compound  space group  case  theory  remark  result
Zr3HfN4(01-18) surface  No. 166  -  the study of adsorption in HSE06+D4 (starting from r²SCAN's structures)  -  HSE06+D4 adsorption energy of hydrogen -0.55 eV; HSE06+D4 adsorption energy of chlorine -2.69 eV; E_ads(H) − E_ads(Cl) (HSE06+D4) 2.14 eV
CuZrGe(210) surface  No. 62  -  the study of adsorption in HSE06+D4 (starting from r²SCAN's structures)  -  HSE06+D4 adsorption energy of hydrogen -0.78 eV; adsorption energy E_ads of OH calculated using HSE06 with the D4 dispersion correction -1.46 eV; E_ads(H) − E_ads(OH) (HSE06+D4) 0.68 eV
hexagonal Pt2Si(11-21) surface  -  -  the study of adsorption in HSE06+D4 (starting from r²SCAN's structures)  -  HSE06+D4 adsorption energy of hydrogen -0.78 eV
Ti4N  Cmmm  (201) surface  the study of adsorption in HSE06+D4 (starting from r²SCAN's structures)  -  HSE06+D4 adsorption energy of hydrogen -1.65 eV
Ag2Pd6S(111) surface  No. 225  -  the study of adsorption in HSE06+D4 (starting from r²SCAN's structures)  -  HSE06+D4 adsorption energy of hydrogen -0.98 eV
cubic perovskite BaNbO3  Pm-3m  (100) surface, slab: large  the study of adsorption in HSE06+D4 (starting from r²SCAN's structures)  on one of two sides that nearly tie  HSE06+D4 adsorption energy of hydrogen -0.442 eV
Cd5OS4(1110) surface  No. 119  -  the study of adsorption in HSE06+D4 (starting from r²SCAN's structures)  at this coverage  HSE06+D4 adsorption energy of hydrogen -0.33 eV
AlZn3Hf2(111) surface  No. 25  -  the study of adsorption in HSE06+D4 (starting from r²SCAN's structures)  on one of two sides that nearly tie  HSE06+D4 adsorption energy of hydrogen -0.79 eV